Relaxed structures from a DFT study of K on Ge's site in GeSi3 (P-4m2)

They can include metastable forms and reference structures, such as a clean host or a free molecule. Learned potentials proposed many of the starting structures, and made any amorphous part.

A periodic cell (Ge23KSi72, atomic moments summing to 0.5 μB), relaxed in r2SCAN:
96
Lattice="7.7711 0 -10.9852 3.8855 11.6566 -5.4926 7.7711 3.8855 10.9852" pbc="T T T"
K 11.589 11.69 -15.412
Si 13.567 11.647 -12.393
Si 9.702 11.665 -12.383
Si 9.673 7.73 -12.346
Ge 11.64 7.761 -10.98
Ge 11.638 11.656 -10.977
Si 7.752 5.807 -9.583
Si 11.643 5.824 -9.582
Si 7.754 9.727 -9.591
Si 11.634 9.71 -9.58
Si 15.527 13.589 -9.605
Si 7.763 2.828 -9.027
Si 13.584 9.711 -8.254
Si 9.769 1.981 -8.184
Si 9.7 5.823 -8.245
Si 9.684 9.717 -8.248
Si 13.598 13.592 -8.245
Si 5.845 7.787 -6.952
Si 9.722 3.917 -6.851
Si 9.696 7.774 -6.91
Si 13.585 7.768 -6.918
Si 5.626 11.645 -6.941
Si 9.651 11.652 -6.893
Si 13.572 11.652 -6.903
Si 5.768 3.929 -6.826
Ge 7.631 11.646 -5.558
Ge 7.752 3.887 -5.48
Ge 11.668 3.9 -5.469
Ge 7.755 7.758 -5.507
Ge 11.642 7.77 -5.518
Ge 15.523 11.649 -5.508
Ge 11.615 11.654 -5.512
Si 3.861 1.923 -4.085
Si 7.755 1.947 -4.076
Si 3.865 5.84 -4.084
Si 7.765 5.832 -4.081
Si 11.656 5.85 -4.095
Si 7.744 9.718 -4.128
Si 11.635 9.715 -4.113
Si 15.531 9.707 -4.109
Si 11.642 13.597 -4.108
Si 15.529 13.612 -4.132
Si 3.852 8.884 -3.574
Si 9.717 5.825 -2.752
Si 13.601 5.813 -2.785
Si 9.687 9.705 -2.775
Si 13.584 9.708 -2.778
Si 17.467 9.716 -2.759
Si 13.591 13.596 -2.776
Si 5.802 1.928 -2.748
Si 5.818 5.82 -2.748
Si 5.87 9.651 -2.692
Si 17.39 13.557 -2.688
Si 1.966 3.863 -1.46
Si 13.743 3.876 -1.484
Si 5.827 3.877 -1.41
Si 9.749 3.885 -1.407
Si 9.701 7.771 -1.413
Si 13.565 7.76 -1.449
Si 9.696 11.649 -1.435
Si 13.6 11.653 -1.433
Si 5.846 7.727 -1.35
Ge 11.766 3.885 -0.069
Ge 15.539 7.819 -0.119
Ge 3.877 3.885 -0.015
Ge 7.787 3.877 -0.021
Ge 7.79 7.739 0.03
Ge 11.648 7.778 -0.018
Ge 7.757 11.643 -0.03
Ge 11.649 11.65 -0.049
Ge 15.505 11.66 0.026
Si 3.865 1.927 1.364
Si 7.779 5.803 1.414
Si 11.656 5.823 1.365
Si 7.756 9.708 1.391
Si 11.647 9.727 1.38
Si 11.642 13.58 1.36
Si 5.806 1.934 2.715
Si 5.821 5.813 2.734
Si 9.726 5.809 2.736
Si 9.704 9.71 2.718
Si 13.575 9.698 2.739
Si 9.701 13.598 2.695
Si 13.576 13.622 2.705
Si 13.518 5.894 2.813
Si 9.67 11.663 4.043
Si 5.809 3.876 4.074
Si 9.704 3.875 4.074
Si 9.712 7.772 4.066
Ge 7.763 7.775 5.449
Ge 11.642 11.591 5.376
Ge 7.755 3.878 5.469
Ge 11.632 3.879 5.482
Ge 11.605 7.764 5.539
Si 7.76 5.845 6.849
Si 9.684 5.789 8.205

A periodic cell (Ge11KSi36, atomic moments summing to 0.4 μB), relaxed in r2SCAN:
48
Lattice="-3.8855 -7.7711 -5.4926 3.8855 -7.7711 5.4926 -7.7711 3.8855 5.4926" pbc="T T T"
Si -5.861 -5.822 -2.648
Si -1.954 -11.698 -1.394
Si -5.785 -7.813 -1.391
Si -1.903 -7.817 -1.381
Si -5.839 -3.877 -1.339
Si -1.894 -3.89 -1.349
Ge -7.738 -7.803 0.003
Ge -3.845 -7.794 0.017
Ge -7.798 -3.911 0.033
Ge -3.858 -3.904 0.019
Si -3.877 -9.734 1.423
Si 0.013 -9.715 1.38
Si -7.733 -5.865 1.41
Si -3.855 -5.849 1.411
Si -0.003 -5.787 1.351
Si -7.739 -1.962 1.403
Si -3.835 -1.976 1.415
Si 0.111 -1.939 1.414
Si 0.06 -12.83 2.006
Si -1.913 -5.836 2.75
Si -5.792 -1.978 2.743
Si -1.858 -1.958 2.726
Si -5.807 -9.814 2.789
Si -1.924 -9.745 2.757
Si -9.658 -5.872 2.772
Si -5.798 -5.875 2.75
Si -9.593 -1.957 2.839
Si 1.166 -7.834 3.456
Si -5.84 -11.759 4.131
Si -5.812 -7.832 4.071
Si -1.979 -7.793 4.08
Si -5.8 -3.922 4.075
Si -1.927 -3.894 4.083
Si -5.786 -0.038 4.073
Ge -7.765 -7.753 5.44
Ge -3.902 -7.8 5.496
Ge -0.058 -7.815 5.505
K 3.172 -7.087 5.489
Ge -7.726 -3.868 5.494
Ge -3.866 -3.914 5.489
Ge 0.001 -3.894 5.506
Ge -7.712 0.076 5.489
Si -3.831 -5.86 6.88
Si 0.029 -5.849 6.879
Si -3.841 -1.979 6.891
Si -5.836 -1.899 8.143
Si -5.793 -5.951 8.163
Si -1.888 -5.861 8.243

A periodic cell (Ge11KSi36, charge +1), relaxed in HSE06:
48
Lattice="-3.8855 -7.7711 -5.4926 3.8855 -7.7711 5.4926 -7.7711 3.8855 5.4926" pbc="T T T"
K -3.881 -7.681 -4.339
Si -5.888 -5.734 -2.674
Si -1.906 -11.721 -1.371
Si -5.807 -7.757 -1.435
Si -1.931 -7.76 -1.407
Si -2.027 -3.841 -1.379
Si -6.036 -3.838 -1.328
Ge -3.878 -7.768 -0.016
Ge -8.099 -3.867 -0.022
Ge -3.993 -3.884 0.003
Si -7.833 -5.841 1.324
Si -7.822 -1.917 1.328
Si -3.861 -1.933 1.345
Si 0.018 -9.813 1.378
Si -3.863 -9.721 1.362
Si -3.888 -5.829 1.38
Si 0.009 -5.758 1.375
Si 0.008 -2.75 1.895
Si 0.031 -12.63 2.026
Si -5.866 -9.712 2.606
Si -5.846 -1.956 2.643
Si -1.928 -9.752 2.723
Si -5.863 -5.82 2.661
Si -1.925 -5.82 2.719
Si -9.645 -5.899 2.832
Si -2.006 -2.002 2.799
Si -9.623 -1.867 2.829
Si -6.169 -11.671 3.876
Si 2.311 -7.787 3.87
Si -5.765 -7.789 3.953
Si -1.784 -7.79 4.009
Si -5.844 -3.888 4.012
Si -5.845 -0.001 3.958
Si -1.964 -3.934 4.126
Ge -3.801 -7.809 5.346
Ge -7.672 -7.866 5.369
Ge 0.275 -7.781 5.4
Ge -3.924 0.016 5.378
Ge -7.776 0.06 5.357
Ge -7.736 -3.885 5.499
Ge -3.941 -3.916 5.464
Ge 0.016 -3.893 5.478
Si -3.898 -5.91 6.762
Si 0.055 -5.842 6.828
Si -3.908 -1.913 6.762
Si -5.784 -5.885 8.15
Si -1.967 -5.856 8.097
Si -5.786 -1.913 8.161

A periodic cell (Ge11KSi36, net moment 1 μB), relaxed in HSE06:
48
Lattice="-3.8855 -7.7711 -5.4926 3.8855 -7.7711 5.4926 -7.7711 3.8855 5.4926" pbc="T T T"
Si -2.002 -5.773 -2.758
Si -1.918 -9.7 -2.661
Si -5.881 -5.789 -2.737
Si -1.977 -11.663 -1.382
Si -5.856 -7.719 -1.392
Si -1.959 -7.706 -1.416
Si -5.805 -3.841 -1.409
Si -1.987 -3.826 -1.406
Ge -0.047 -11.688 0.025
Ge -0.022 -7.789 -0.008
Ge -3.891 -7.726 -0.026
K -10.878 -4.583 0.014
Ge -3.888 -3.869 0.019
Ge -0.044 -3.929 -0.028
Ge -7.713 -3.828 0.013
Si -0.084 -13.589 1.427
Si -3.905 -9.666 1.373
Si -0.015 -9.721 1.404
Si -0.038 -5.854 1.395
Si -7.812 -5.807 1.387
Si -3.922 -5.81 1.399
Si -7.832 -1.875 1.391
Si -3.938 -1.902 1.355
Si -0.075 -2.683 2
Si -1.968 -9.673 2.74
Si -5.877 -9.569 2.671
Si -5.873 -5.782 2.747
Si -1.98 -5.795 2.742
Si -5.876 -1.895 2.727
Si 1.9 -9.634 2.787
Si 1.876 -5.813 2.756
Si -2.087 -1.909 2.816
Si -5.053 -11.576 3.445
Si -5.881 -7.715 4.109
Si -1.962 -7.735 4.076
Si 2.036 -7.691 4.138
Si -2.016 -3.872 4.119
Si -5.86 -3.837 4.075
Si -5.846 0.044 4.081
Ge 0.031 -7.764 5.407
Ge -3.912 -7.728 5.472
Ge -3.948 -3.877 5.521
Ge -0.049 -3.865 5.498
Ge -3.916 0.021 5.495
Si -0.003 -5.851 6.833
Si -3.962 -5.812 6.902
Si -3.967 -1.919 6.886
Si -1.947 -5.853 8.132

A periodic cell (Ge11KSi36, charge -1, net moment 2 μB), relaxed in HSE06:
48
Lattice="-3.8855 -7.7711 -5.4926 3.8855 -7.7711 5.4926 -7.7711 3.8855 5.4926" pbc="T T T"
K -3.853 -7.78 -4.441
Si -5.893 -5.774 -2.705
Si -1.974 -11.71 -1.455
Si -5.832 -7.76 -1.426
Si -1.912 -7.755 -1.427
Si -5.918 -3.851 -1.372
Si -1.985 -3.826 -1.419
Ge -7.926 -3.859 -0.051
Ge -3.868 -7.762 -0.041
Ge -3.923 -3.885 -0.011
Si 0.005 -9.805 1.294
Si -3.865 -9.709 1.348
Si -7.791 -5.817 1.334
Si 0.004 -5.751 1.295
Si -7.784 -1.922 1.336
Si -3.869 -1.917 1.333
Si -3.876 -5.83 1.376
Si 0.034 -12.674 2.015
Si 0.024 -2.889 2.053
Si -5.829 -9.724 2.642
Si -1.914 -9.742 2.691
Si -5.84 -5.824 2.684
Si -1.907 -5.822 2.694
Si -5.822 -1.935 2.671
Si -9.627 -5.854 2.806
Si -2.009 -1.979 2.792
Si -9.611 -1.882 2.806
Si -5.987 -11.654 3.957
Si -5.814 -7.794 3.989
Si -1.883 -7.784 4.013
Si 2.145 -7.787 3.963
Si -5.829 -3.881 4.024
Si -5.832 0.032 3.982
Si -1.983 -3.922 4.097
Ge -7.766 -7.873 5.358
Ge -3.865 -7.777 5.395
Ge 0.14 -7.779 5.358
Ge -3.922 0.002 5.435
Ge -7.772 0.107 5.38
Ge -7.741 -3.886 5.473
Ge -3.927 -3.92 5.487
Ge -0.007 -3.886 5.46
Si -3.913 -5.879 6.838
Si 0.027 -5.853 6.802
Si -3.915 -1.938 6.83
Si -1.928 -5.812 8.131
Si -5.859 -5.839 8.158
Si -5.86 -1.96 8.162

A periodic cell (Ge11KSi36, charge -2, net moment 1 μB), relaxed in HSE06:
48
Lattice="-3.8855 -7.7711 -5.4926 3.8855 -7.7711 5.4926 -7.7711 3.8855 5.4926" pbc="T T T"
K -3.84 -7.779 -4.448
Si -5.908 -5.854 -2.716
Si -2.028 -11.674 -1.504
Si -5.83 -3.887 -1.455
Si -5.857 -7.802 -1.408
Si -1.898 -7.724 -1.431
Si -1.98 -3.814 -1.436
Ge -3.867 -7.769 -0.051
Ge -7.849 -3.856 -0.085
Ge -3.898 -3.898 -0.013
Si 0.006 -9.764 1.241
Si -3.872 -9.715 1.347
Si -7.759 -5.799 1.328
Si 0.003 -5.747 1.262
Si -7.783 -1.931 1.333
Si -3.861 -1.924 1.332
Si -3.865 -5.841 1.381
Si -0.011 -12.61 2.109
Si 0.086 -2.928 2.132
Si -5.832 -9.716 2.654
Si -1.897 -9.745 2.659
Si 1.881 -9.704 2.66
Si -5.825 -5.83 2.693
Si -1.894 -5.84 2.69
Si -5.815 -1.926 2.665
Si -9.589 -5.796 2.793
Si -1.991 -2.003 2.793
Si -9.627 -1.871 2.79
Si -5.936 -11.649 3.973
Si -5.858 -7.794 4.016
Si -1.904 -7.804 4.013
Si 2.139 -7.773 3.973
Si -5.819 -3.874 4.014
Si -5.849 0.034 3.996
Si -1.992 -3.94 4.098
Ge 0.123 -7.789 5.349
Ge -7.825 -7.873 5.39
Ge -3.888 -7.776 5.401
Ge -7.734 -3.863 5.444
Ge -7.783 0.133 5.409
Ge -3.929 -3.924 5.493
Ge -0.02 -3.902 5.467
Ge -3.941 -0.002 5.454
Si 0.008 -5.876 6.809
Si -3.926 -1.945 6.847
Si -3.93 -5.877 6.855
Si -1.936 -5.811 8.14
Si -5.881 -1.956 8.162

A periodic cell (Ge11KSi36, charge -3), relaxed in HSE06:
48
Lattice="-3.8855 -7.7711 -5.4926 3.8855 -7.7711 5.4926 -7.7711 3.8855 5.4926" pbc="T T T"
Si -2.074 -9.803 -2.721
Si -5.941 -5.963 -2.735
Si -1.923 -5.798 -2.655
Si -2.004 -11.756 -1.433
Si -5.869 -7.879 -1.393
Si -1.957 -7.814 -1.441
Si -5.8 -3.989 -1.438
Si -1.933 -3.855 -1.359
Ge -0.071 -11.631 -0.025
Ge -3.886 -7.802 -0.029
Ge -0.041 -7.727 -0.005
Ge -3.891 -3.929 0.018
Ge -7.695 -3.928 0.058
Ge -0.042 -3.739 0.094
Si -3.912 -9.769 1.373
Si -0.05 -9.703 1.358
Si -7.884 -5.872 1.442
Si -3.93 -5.877 1.399
Si -0.052 -5.769 1.357
Si -7.811 -1.967 1.413
Si -3.895 -1.968 1.39
Si -0.076 -1.755 1.405
Si -0.083 -12.629 2.164
Si -1.976 -9.796 2.74
Si -5.87 -9.689 2.666
Si 1.859 -9.73 2.731
Si -5.896 -5.852 2.73
Si -1.978 -5.914 2.744
Si -5.849 -1.948 2.743
Si 1.838 -5.961 2.754
Si -1.956 -2.042 2.767
Si -4.854 -11.69 3.358
Si -1.943 -7.861 4.078
Si 2.116 -7.871 4.106
Si -5.88 -7.791 4.073
Si -2.01 -3.979 4.09
Si -5.879 -3.904 4.065
Si -5.91 -0.016 4.117
Ge 0.081 -7.874 5.375
K -6.974 -10.86 5.532
Ge -3.913 -7.821 5.466
Ge -0.051 -3.962 5.491
Ge -3.945 -3.942 5.504
Ge -3.948 -0.029 5.501
Si -0.053 -5.96 6.818
Si -3.969 -5.894 6.893
Si -3.989 -1.978 6.892
Si -1.975 -5.921 8.178

A periodic cell (Ge11KSi36, charge -1), relaxed in HSE06:
48
Lattice="-3.8855 -7.7711 -5.4926 3.8855 -7.7711 5.4926 -7.7711 3.8855 5.4926" pbc="T T T"
Si -5.881 -5.766 -2.751
Si -2.027 -5.718 -2.737
Si -1.913 -9.666 -2.649
Si -1.992 -11.664 -1.401
Si -5.854 -7.695 -1.398
Si -1.947 -7.664 -1.419
Si -5.865 -3.824 -1.406
Si -1.998 -3.785 -1.406
Ge -0.074 -11.737 0.035
Ge -0.024 -7.789 0.004
Ge -7.802 -7.741 0.005
Ge -3.883 -7.741 -0.034
K -10.843 -4.614 -0.033
Ge -3.912 -3.875 -0.001
Ge -0.067 -3.909 -0.018
Ge -7.734 -3.806 0.056
Si -3.923 -1.912 1.34
Si -0.082 -13.679 1.426
Si -0.019 -9.75 1.372
Si -3.927 -9.68 1.395
Si -7.81 -5.797 1.405
Si -3.929 -5.818 1.388
Si -0.057 -5.833 1.388
Si -7.848 -1.862 1.434
Si -0.049 -2.705 2.044
Si -1.967 -9.667 2.728
Si -5.89 -9.593 2.701
Si -1.994 -5.806 2.745
Si -5.859 -1.885 2.727
Si 1.879 -9.609 2.762
Si -5.869 -5.78 2.761
Si 1.855 -5.819 2.753
Si -2.07 -1.894 2.814
Si -4.918 -11.588 3.387
Si -5.903 -7.721 4.117
Si -1.952 -7.747 4.08
Si 2.092 -7.695 4.126
Si -2.019 -3.868 4.11
Si -5.864 -3.826 4.081
Si -5.858 0.047 4.088
Ge 0.066 -7.778 5.385
Ge -3.914 -7.739 5.472
Ge -3.948 -3.877 5.531
Ge -0.055 -3.874 5.502
Si 0.001 -5.873 6.819
Si -3.96 -5.825 6.904
Si -3.975 -1.912 6.895
Si -1.933 -5.851 8.13

A periodic cell (Ge11KSi36, net moment 3 μB), relaxed in HSE06:
48
Lattice="-3.8855 -7.7711 -5.4926 3.8855 -7.7711 5.4926 -7.7711 3.8855 5.4926" pbc="T T T"
Si -2.02 -5.764 -2.77
Si -5.877 -5.765 -2.739
Si -1.926 -9.716 -2.647
Si -5.849 -7.699 -1.402
Si -1.949 -7.699 -1.432
Si -5.83 -3.843 -1.385
Si -1.979 -3.84 -1.408
Si -1.942 -11.661 -1.347
Ge -3.928 -11.606 0.001
Ge -0.025 -7.785 0
Ge -7.788 -7.744 0.004
Ge -3.878 -7.701 -0.042
Ge -3.889 -3.848 0.013
Ge -0.023 -11.705 0.056
Ge -7.728 -3.832 0.061
Si -0.089 -13.623 1.413
Si -0.026 -9.722 1.397
Si -3.891 -9.63 1.352
Si -7.813 -5.816 1.411
Si -3.917 -5.794 1.394
Si -0.032 -5.83 1.386
Si -7.832 -1.873 1.415
Si -3.932 -1.894 1.372
Si -0.08 -2.738 2.009
Si -1.971 -9.682 2.746
Si -5.844 -9.59 2.669
Si -1.974 -5.783 2.741
Si 1.899 -5.778 2.738
Si -5.868 -1.907 2.736
Si 1.905 -9.671 2.758
Si -5.864 -5.798 2.753
Si -2.076 -1.899 2.814
Si -5.046 -11.6 3.489
Si 1.919 -7.704 4.045
Si -5.874 -7.734 4.112
Si -1.961 -7.732 4.064
Si -5.864 -3.852 4.084
Si -2.012 -3.861 4.117
Si -5.83 0.033 4.078
Ge 0.011 -7.749 5.435
Ge -7.807 -0.027 5.438
Ge -3.905 -7.745 5.467
Ge -3.943 -3.882 5.521
K -7.099 3.188 5.487
Si -0.004 -5.816 6.838
Si -3.949 -5.826 6.89
Si -3.939 -1.92 6.883
Si -1.947 -5.861 8.137

A periodic cell (Ge11KSi36, net moment 1 μB), relaxed in HSE06:
48
Lattice="-3.8855 -7.7711 -5.4926 3.8855 -7.7711 5.4926 -7.7711 3.8855 5.4926" pbc="T T T"
Si -2.015 -5.767 -2.764
Si -1.913 -9.692 -2.668
Si -5.87 -5.778 -2.74
Si -1.973 -11.659 -1.389
Si -5.851 -7.706 -1.393
Si -1.95 -7.698 -1.421
Si -5.822 -3.834 -1.411
Si -1.997 -3.823 -1.409
Ge -0.052 -11.697 0.03
Ge -0.019 -7.791 -0.003
Ge -3.883 -7.725 -0.03
K -10.92 -4.617 0.001
Ge -3.895 -3.864 0.016
Ge -0.053 -3.935 -0.032
Ge -7.724 -3.826 0.025
Si -0.088 -13.62 1.405
Si -3.897 -9.658 1.373
Si -0.009 -9.724 1.404
Si -7.805 -5.808 1.387
Si -3.92 -5.808 1.394
Si -0.043 -5.849 1.392
Si -7.832 -1.876 1.405
Si -3.928 -1.904 1.357
Si -0.064 -2.713 2.013
Si -1.961 -9.661 2.743
Si -5.868 -9.573 2.674
Si -5.867 -5.783 2.749
Si -1.981 -5.791 2.743
Si 1.876 -5.803 2.744
Si -5.866 -1.899 2.731
Si 1.905 -9.635 2.782
Si -2.071 -1.898 2.815
Si -5.066 -11.586 3.464
Si -5.888 -7.716 4.111
Si -1.966 -7.727 4.083
Si 2.006 -7.684 4.117
Si -2.006 -3.864 4.116
Si -5.856 -3.841 4.079
Si -5.852 0.038 4.083
Ge 0.025 -7.756 5.419
Ge -3.918 -7.734 5.476
Ge -3.94 -3.877 5.522
Ge -0.04 -3.86 5.499
Ge -3.915 0.02 5.492
Si 0.003 -5.839 6.842
Si -3.955 -5.815 6.901
Si -3.958 -1.919 6.886
Si -1.944 -5.859 8.139

A periodic cell (Ge11KSi36, charge +1), relaxed in DD-RSH-CAM:
48
Lattice="-3.8855 -7.7711 -5.4926 3.8855 -7.7711 5.4926 -7.7711 3.8855 5.4926" pbc="T T T"
K -3.881 -7.68 -4.338
Si -5.889 -5.736 -2.675
Si -1.907 -11.72 -1.375
Si -5.806 -7.756 -1.441
Si -1.929 -7.758 -1.411
Si -2.03 -3.84 -1.381
Si -6.041 -3.84 -1.331
Ge -3.878 -7.769 -0.015
Ge -8.105 -3.868 -0.021
Ge -3.997 -3.885 0.005
Si -7.834 -5.84 1.329
Si -7.822 -1.917 1.33
Si -3.862 -1.931 1.347
Si 0.019 -9.817 1.379
Si -3.863 -9.722 1.37
Si -3.887 -5.829 1.386
Si 0.011 -5.754 1.376
Si 0.008 -2.749 1.9
Si 0.031 -12.631 2.032
Si -5.867 -9.717 2.608
Si -5.846 -1.957 2.641
Si -1.926 -9.755 2.723
Si -5.863 -5.82 2.66
Si -1.923 -5.819 2.719
Si -9.645 -5.896 2.833
Si -2.007 -1.998 2.796
Si -9.62 -1.867 2.829
Si -6.177 -11.671 3.882
Si -5.761 -7.79 3.944
Si 2.318 -7.787 3.873
Si -5.845 0 3.948
Si -1.778 -7.79 4.001
Si -5.845 -3.888 4.007
Si -1.965 -3.932 4.121
Ge -3.796 -7.809 5.341
Ge -7.668 -7.876 5.366
Ge 0.28 -7.78 5.397
Ge -3.925 0.017 5.377
Ge -7.775 0.066 5.353
Ge -7.733 -3.886 5.502
Ge -3.942 -3.917 5.466
Ge 0.015 -3.893 5.48
Si -3.899 -5.912 6.767
Si 0.053 -5.844 6.833
Si -3.91 -1.912 6.768
Si -1.968 -5.85 8.099
Si -5.784 -5.883 8.152
Si -5.788 -1.915 8.164

A periodic cell (Ge11KSi36, charge -1, net moment 2 μB), relaxed in DD-RSH-CAM:
48
Lattice="-3.8855 -7.7711 -5.4926 3.8855 -7.7711 5.4926 -7.7711 3.8855 5.4926" pbc="T T T"
K -3.853 -7.779 -4.435
Si -5.894 -5.778 -2.707
Si -1.975 -11.711 -1.458
Si -5.832 -7.761 -1.431
Si -1.911 -7.753 -1.431
Si -5.921 -3.853 -1.377
Si -1.989 -3.826 -1.424
Ge -7.933 -3.86 -0.053
Ge -3.867 -7.763 -0.04
Ge -3.925 -3.886 -0.011
Si 0.007 -9.81 1.295
Si -7.79 -5.817 1.337
Si 0.005 -5.745 1.295
Si -7.785 -1.922 1.338
Si -3.87 -1.915 1.334
Si -3.865 -9.709 1.356
Si -3.874 -5.83 1.382
Si 0.032 -12.673 2.022
Si 0.024 -2.886 2.056
Si -5.831 -9.729 2.645
Si -1.911 -9.745 2.691
Si -5.84 -5.823 2.684
Si -1.904 -5.821 2.694
Si -5.823 -1.934 2.667
Si -9.625 -5.853 2.807
Si -2.01 -1.977 2.789
Si -9.61 -1.883 2.804
Si -6.003 -11.654 3.963
Si -5.812 -7.795 3.981
Si -1.878 -7.786 4.006
Si 2.159 -7.788 3.966
Si -5.829 -3.879 4.017
Si -5.831 0.033 3.974
Si -1.984 -3.921 4.092
Ge -7.763 -7.884 5.355
Ge -3.862 -7.776 5.391
Ge 0.148 -7.778 5.355
Ge -3.923 0 5.434
Ge -7.772 0.119 5.375
Ge -7.739 -3.887 5.475
Ge -3.928 -3.92 5.489
Ge -0.008 -3.885 5.461
Si -3.913 -5.881 6.844
Si 0.025 -5.855 6.806
Si -3.918 -1.938 6.838
Si -1.929 -5.807 8.133
Si -5.859 -5.837 8.16
Si -5.862 -1.964 8.167

A periodic cell (Ge11KSi36, charge -2, net moment 1 μB), relaxed in DD-RSH-CAM:
48
Lattice="-3.8855 -7.7711 -5.4926 3.8855 -7.7711 5.4926 -7.7711 3.8855 5.4926" pbc="T T T"
K -3.842 -7.779 -4.44
Si -5.912 -5.858 -2.718
Si -2.029 -11.673 -1.507
Si -5.832 -3.889 -1.459
Si -5.856 -7.804 -1.414
Si -1.898 -7.722 -1.436
Si -1.98 -3.812 -1.439
Ge -7.855 -3.857 -0.09
Ge -3.866 -7.771 -0.049
Ge -3.898 -3.9 -0.013
Si 0.009 -9.769 1.241
Si -7.757 -5.799 1.329
Si 0.005 -5.739 1.261
Si -7.783 -1.932 1.333
Si -3.861 -1.922 1.332
Si -3.873 -9.716 1.355
Si -3.864 -5.842 1.387
Si -0.014 -12.613 2.113
Si 0.088 -2.926 2.136
Si -5.834 -9.722 2.658
Si -1.894 -9.748 2.658
Si 1.88 -9.699 2.663
Si -5.825 -5.83 2.693
Si -1.89 -5.841 2.689
Si 1.886 -5.844 2.675
Si -5.815 -1.925 2.662
Si -9.587 -5.794 2.792
Si -1.991 -2.004 2.79
Si -9.626 -1.869 2.787
Si -5.954 -11.648 3.983
Si -5.857 -7.794 4.009
Si -1.901 -7.805 4.007
Si 2.153 -7.773 3.98
Si -5.817 -3.872 4.006
Si -5.847 0.036 3.986
Si -1.994 -3.941 4.094
Ge 0.129 -7.789 5.345
Ge -7.824 -7.886 5.386
Ge -3.887 -7.775 5.399
Ge -7.731 -3.862 5.445
Ge -7.78 0.146 5.404
Ge -3.931 -3.924 5.497
Ge -0.022 -3.901 5.468
Ge -3.941 -0.004 5.454
Si 0.004 -5.878 6.811
Si -3.931 -5.879 6.863
Si -3.929 -1.945 6.857
Si -1.937 -5.803 8.144

A periodic cell (Ge11KSi36, charge -3), relaxed in DD-RSH-CAM:
48
Lattice="-3.8855 -7.7711 -5.4926 3.8855 -7.7711 5.4926 -7.7711 3.8855 5.4926" pbc="T T T"
Si -2.075 -9.798 -2.725
Si -5.939 -5.967 -2.735
Si -1.925 -5.801 -2.659
Si -2.007 -11.752 -1.438
Si -5.869 -7.884 -1.398
Si -1.961 -7.813 -1.444
Si -5.807 -3.992 -1.44
Si -1.937 -3.86 -1.358
Ge -0.067 -11.625 -0.03
Ge -3.889 -7.798 -0.027
Ge -0.041 -7.722 -0.008
Ge -3.898 -3.926 0.021
Ge -7.699 -3.932 0.063
Ge -0.041 -3.739 0.097
Si -3.915 -9.765 1.374
Si -0.049 -9.698 1.366
Si -7.881 -5.876 1.449
Si -3.936 -5.874 1.404
Si -0.052 -5.77 1.371
Si -7.815 -1.964 1.411
Si -3.904 -1.967 1.4
Si -0.08 -1.747 1.406
Si -0.084 -12.625 2.165
Si -1.98 -9.801 2.738
Si -5.873 -9.692 2.665
Si 1.865 -9.739 2.73
Si -5.898 -5.854 2.736
Si -1.985 -5.917 2.744
Si -5.86 -1.947 2.745
Si 1.845 -5.961 2.759
Si -1.96 -2.044 2.765
Si -4.852 -11.689 3.355
Si -1.933 -7.864 4.067
Si 2.123 -7.878 4.103
Si -5.873 -7.795 4.07
Si -2.003 -3.981 4.083
Si -5.877 -3.903 4.059
Si -5.908 -0.015 4.114
Ge 0.085 -7.877 5.38
K -6.968 -10.851 5.528
Ge -3.902 -7.819 5.463
Ge -0.05 -3.962 5.496
Ge -3.941 -3.942 5.497
Ge -3.946 -0.029 5.501
Si -0.053 -5.96 6.823
Si -3.963 -5.892 6.892
Si -3.988 -1.98 6.891
Si -1.976 -5.92 8.182

A periodic cell (Ge11KSi36, charge -1), relaxed in DD-RSH-CAM:
48
Lattice="-3.8855 -7.7711 -5.4926 3.8855 -7.7711 5.4926 -7.7711 3.8855 5.4926" pbc="T T T"
Si -5.883 -5.765 -2.753
Si -2.034 -5.719 -2.743
Si -1.916 -9.662 -2.648
Si -1.994 -11.661 -1.404
Si -5.854 -7.692 -1.403
Si -1.946 -7.66 -1.425
Si -5.867 -3.823 -1.411
Si -2.002 -3.785 -1.415
Ge -0.074 -11.744 0.036
Ge -0.022 -7.791 0.004
Ge -3.882 -7.741 -0.034
K -10.837 -4.62 -0.031
Ge -3.914 -3.878 -0.001
Ge -0.07 -3.908 -0.023
Ge -7.734 -3.805 0.061
Si -3.923 -1.912 1.343
Si -0.089 -13.694 1.42
Si -0.015 -9.754 1.378
Si -3.929 -9.68 1.4
Si -7.812 -5.798 1.411
Si -3.93 -5.821 1.394
Si -0.056 -5.832 1.393
Si -7.85 -1.861 1.442
Si -0.05 -2.708 2.047
Si -1.966 -9.666 2.726
Si -5.893 -9.593 2.704
Si -1.993 -5.805 2.746
Si -5.858 -1.883 2.726
Si 1.882 -9.603 2.77
Si -5.869 -5.779 2.762
Si 1.855 -5.818 2.758
Si -2.07 -1.89 2.811
Si -4.916 -11.587 3.384
Si -5.904 -7.719 4.113
Si -1.948 -7.747 4.074
Si 2.112 -7.69 4.133
Si -2.021 -3.864 4.104
Si -5.863 -3.824 4.074
Si -5.859 0.049 4.083
Ge 0.075 -7.78 5.382
Ge -3.911 -7.74 5.471
Ge -3.949 -3.878 5.532
Ge -0.057 -3.874 5.502
Ge -3.917 0.03 5.498
Si 0 -5.875 6.821
Si -3.962 -5.826 6.91
Si -3.977 -1.912 6.902
Si -1.935 -5.849 8.13
